Computed values

Zn₈TiSn₁₅O₄₀ (zinc titanium tin oxide) (No. 8) by HSEsol -> net moment 0.00 μB/atom